First-principles data

RbHgP [P63/mmc]
functional: HSEsol
formation energy: -0.34 eV/atom

LaCoO2 [R-3m]
functional: DFT (PBE)
formation energy: -2.15 eV/atom